DFT results

Formula, Case, Functional, Remark, ¹⁷O NMR quadrupolar coupling parameter C_Q [MHz]
amorphous InGaZnO4 (a-InGaZnO4), "O atom (bonded to 2 In, 1 Ga and 1 Zn; 3.16 Å from the defect) at an O vacancy (charge +2; the missing O was bonded to 2 In, 1 Ga and 1 Zn; nearest metals Ga at 2.1 Å, In at 2.4 Å, Zn at 2.6 Å, In at 2.8 Å and Zn at 3.2 Å)", HSE06 on r2SCAN geometries, such values missed their lab check; a learned potential made the glass; includes a lasting rearrangement of the glass, 2.39
amorphous In-Ga-Zn oxide (In:Ga:Zn = 2:3:1), "O atom (bonded to 1 In and 2 Ga at 1.81 to 2.12 Å), defect-free, quenched sample 1", LAK on r2SCAN geometries, such values missed their lab check; a learned potential made the glass, 4.55